DFT results

| formula | system | theory | B-O Wiberg bond order (bond to the leaving group) | intrinsic atomic orbital charge on the central B [e] | intrinsic atomic orbital charge on the leaving O [e] |
|---|---|---|---|---|---|
| second intermediate in the aqueous cleavage of the B-O bond of B(OH)2-OSi(OH)3 (a cluster model of borosilicate glass) by acid hydrolysis with H3O⁺ | 2 further explicit waters, etchant at 1 mol/L, associative path; at this point: adduct | ωB97M-V/SMD//B3LYP-D4 | 0.57 | 0.93 | -0.77 |